Simulation summary

tantalum monocarbide [Fm-3m], B(i) diffusion, at the highest saddle for diffusion in three dimensions, B next to 2 C by DFT-r2SCAN -> nearest B–C separation 1.49 Å, distance between the B atom and the closest C site of the perfect lattice 1.58 Å, B jump distance 1.87 Å